DFT results

formula  symmetry  theory  remark  result
Ag5Cu4  #157  PET-OMat-S (machine-learned potential)  -  C44 22.89 GPa; Hill-averaged Poisson ratio 0.393
Li3WO3F3  R3  PET-MAD-S 1.6 (machine-learned potential)  -  C44 31.32 GPa; ω_max(Γ) of the simulation cell 938.8 cm⁻¹; Hill-averaged Poisson ratio 0.259; aggregate compressional wave velocity VP 4.830 km/s; speed of sound (shear waves, polycrystal) 2.755 km/s; Debye temperature (elastic) 420.0 K
TiIr2RhAl4  #166  PET-OMat-S (machine-learned potential)  not the ground state  C44 57.58 GPa; Hill-averaged Poisson ratio 0.346; aggregate compressional wave velocity VP 5.187 km/s; speed of sound (shear waves, polycrystal) 2.514 km/s; Debye temperature (elastic) 347.0 K
AmAs  #225  r²SCAN  -  C44 26.88 GPa; largest atomic spin magnetic moment 6.056 μ_B; Hill-averaged Poisson ratio 0.229; aggregate compressional wave velocity VP 3.413 km/s; speed of sound (shear waves, polycrystal) 2.023 km/s; Debye temperature (elastic) 223.7 K
ScCu4P2  #166  MACE-MPA-0 (machine-learned potential)  -  C44 35.56 GPa; Hill-averaged Poisson ratio 0.405; aggregate compressional wave velocity VP 4.833 km/s; speed of sound (shear waves, polycrystal) 1.931 km/s; Debye temperature (elastic) 271.2 K
CoNi2Cu  #123  PET-OMat-S (machine-learned potential)  -  C44 118.3 GPa; Hill-averaged Poisson ratio 0.300; aggregate compressional wave velocity VP 5.687 km/s; speed of sound (shear waves, polycrystal) 3.038 km/s; Debye temperature (elastic) 454.1 K
SnGe4S2Se3  #160  GGA-PBEsol  -  C44 42.06 GPa; Hill-averaged Poisson ratio 0.232; aggregate compressional wave velocity VP 4.116 km/s; speed of sound (shear waves, polycrystal) 2.433 km/s; Debye temperature (elastic) 287.5 K
LaPt4Pd  #191  PET-OMat-S (machine-learned potential)  -  C44 68.99 GPa; ω_max(Γ) of the simulation cell 236.1 cm⁻¹; Hill-averaged Poisson ratio 0.309; aggregate compressional wave velocity VP 4.161 km/s; speed of sound (shear waves, polycrystal) 2.187 km/s; Debye temperature (elastic) 273.4 K
Sc2HfB6  #191  MACE-MPA-0 (machine-learned potential)  -  C44 189.0 GPa; Hill-averaged Poisson ratio 0.165; aggregate compressional wave velocity VP 8.835 km/s; speed of sound (shear waves, polycrystal) 5.599 km/s; Debye temperature (elastic) 851.4 K
Ti2ZrMoC4  #160  PET-OMAD-S (machine-learned potential)  -  C44 186.4 GPa; Hill-averaged Poisson ratio 0.234; aggregate compressional wave velocity VP 8.551 km/s; speed of sound (shear waves, polycrystal) 5.039 km/s; Debye temperature (elastic) 756.9 K
YNi2In  #194  MACE-MPA-0 (machine-learned potential)  -  C44 39.47 GPa; Hill-averaged Poisson ratio 0.298; aggregate compressional wave velocity VP 4.084 km/s; speed of sound (shear waves, polycrystal) 2.190 km/s; Debye temperature (elastic) 276.3 K
PtCuAl3  #156  EAM (force field)  doubtful: it relaxed to a cell whose proportions differ from the given one's by over 8%  C44 21.78 GPa; Hill-averaged Poisson ratio 0.431; aggregate compressional wave velocity VP 3.819 km/s; speed of sound (shear waves, polycrystal) 1.329 km/s; Debye temperature (elastic) 179.3 K
Rb2AgCoCl6  P-3m1  PET-OMat-S (machine-learned potential)  -  C44 0.37 GPa; Hill-averaged Poisson ratio 0.345
Sr2Hg3Al  #187  PET-MAD-S 1.6 (machine-learned potential)  -  C44 18.28 GPa; ω_max(Γ) of the simulation cell 187.9 cm⁻¹; Hill-averaged Poisson ratio 0.279; aggregate compressional wave velocity VP 2.760 km/s; speed of sound (shear waves, polycrystal) 1.528 km/s; Debye temperature (elastic) 167.0 K
Rh2ZnIn2  #127  SevenNet-l3i5 (machine-learned potential)  -  C44 35.36 GPa; Hill-averaged Poisson ratio 0.429; aggregate compressional wave velocity VP 3.913 km/s; speed of sound (shear waves, polycrystal) 1.380 km/s; Debye temperature (elastic) 178.7 K
CuBS2  I-42d  GGA-PBEsol  -  C44 84.31 GPa; Hill-averaged Poisson ratio 0.276; aggregate compressional wave velocity VP 7.218 km/s; speed of sound (shear waves, polycrystal) 4.018 km/s; Debye temperature (elastic) 555.6 K
Ta4GaAlC2  #187  PET-OMAD-S (machine-learned potential)  -  C44 136.8 GPa; Hill-averaged Poisson ratio 0.250; aggregate compressional wave velocity VP 5.215 km/s; speed of sound (shear waves, polycrystal) 3.011 km/s; Debye temperature (elastic) 412.1 K
Ti3CuAg2S8  R-3m  PET-MAD-S 1.6 (machine-learned potential)  -  C44 2.88 GPa; ω_max(Γ) of the simulation cell 371.4 cm⁻¹; mixing energy relative to Ti3Cu3S8 and Ti3Ag3S8 in the R-3m structure 5.185 meV per atom; Hill-averaged Poisson ratio 0.442; aggregate compressional wave velocity VP 4.858 km/s; speed of sound (shear waves, polycrystal) 1.572 km/s
Pt5Al  P-62m  PET-OMat-S (machine-learned potential)  -  C44 10.62 GPa; Hill-averaged Poisson ratio 0.458; aggregate compressional wave velocity VP 3.701 km/s; speed of sound (shear waves, polycrystal) 1.026 km/s; Debye temperature (elastic) 140.1 K
Ni5Ga2Sb  #139  SevenNet-0 (machine-learned potential)  -  C44 45.83 GPa; Hill-averaged Poisson ratio 0.396; aggregate compressional wave velocity VP 4.846 km/s; speed of sound (shear waves, polycrystal) 2.012 km/s; Debye temperature (elastic) 290.1 K
La2Sc2BiSb  #107  SevenNet-0 (machine-learned potential)  -  C44 15.46 GPa; Hill-averaged Poisson ratio 0.380; aggregate compressional wave velocity VP 3.420 km/s; speed of sound (shear waves, polycrystal) 1.502 km/s; Debye temperature (elastic) 163.1 K
PdAuBi6  R-3  PET-OMAD-S (machine-learned potential)  -  C44 12.53 GPa; Hill-averaged Poisson ratio 0.421; aggregate compressional wave velocity VP 2.493 km/s; speed of sound (shear waves, polycrystal) 0.922 km/s; Debye temperature (elastic) 103.2 K
Mg2AgGaSe4  #121  SevenNet-l3i5 (machine-learned potential)  -  C44 20.72 GPa; ω_max(Γ) of the simulation cell 263.5 cm⁻¹; Hill-averaged Poisson ratio 0.349; aggregate compressional wave velocity VP 3.929 km/s; speed of sound (shear waves, polycrystal) 1.892 km/s; Debye temperature (elastic) 212.4 K
Cd2HgSTe2  #119  r²SCAN  -  C44 20.40 GPa; Hill-averaged Poisson ratio 0.356; aggregate compressional wave velocity VP 3.252 km/s; speed of sound (shear waves, polycrystal) 1.536 km/s; Debye temperature (elastic) 162.4 K
MoSn2O6  #136  MACE-MPA-0 (machine-learned potential)  -  C44 72.49 GPa; Hill-averaged Poisson ratio 0.325; aggregate compressional wave velocity VP 6.678 km/s; speed of sound (shear waves, polycrystal) 3.404 km/s; Debye temperature (elastic) 489.4 K
Zr4N3  #139  PET-OMat-S (machine-learned potential)  -  C44 99.25 GPa; Hill-averaged Poisson ratio 0.263; aggregate compressional wave velocity VP 7.006 km/s; speed of sound (shear waves, polycrystal) 3.974 km/s; Debye temperature (elastic) 547.4 K
Ta4C2SbAs  #187  SevenNet-0 (machine-learned potential)  -  C44 44.25 GPa; Hill-averaged Poisson ratio 0.377; aggregate compressional wave velocity VP 4.371 km/s; speed of sound (shear waves, polycrystal) 1.942 km/s; Debye temperature (elastic) 263.4 K
AgAl7  #166  EAM (force field)  -  C44 25.28 GPa; Hill-averaged Poisson ratio 0.354; aggregate compressional wave velocity VP 5.695 km/s; speed of sound (shear waves, polycrystal) 2.708 km/s; Debye temperature (elastic) 355.4 K
Hf2FeIn  #123  MACE-MPA-0 (machine-learned potential)  -  C44 23.86 GPa; Hill-averaged Poisson ratio 0.368; aggregate compressional wave velocity VP 3.632 km/s; speed of sound (shear waves, polycrystal) 1.660 km/s; Debye temperature (elastic) 210.2 K
Ti6Ni7  #166  MEAM (force field)  -  C44 50.89 GPa; Hill-averaged Poisson ratio 0.309; aggregate compressional wave velocity VP 5.884 km/s; speed of sound (shear waves, polycrystal) 3.095 km/s; Debye temperature (elastic) 432.0 K
Ni3Co  #194  EAM (force field)  -  C44 57.12 GPa; Hill-averaged Poisson ratio 0.310; aggregate compressional wave velocity VP 5.443 km/s; speed of sound (shear waves, polycrystal) 2.856 km/s; Debye temperature (elastic) 427.5 K
LiFeCl4  #82  PET-OMat-S (machine-learned potential)  doubtful: it relaxed to a cell whose proportions differ from the given one's by over 8%  C44 4.45 GPa; Hill-averaged Poisson ratio 0.174; aggregate compressional wave velocity VP 2.061 km/s; speed of sound (shear waves, polycrystal) 1.295 km/s; Debye temperature (elastic) 136.1 K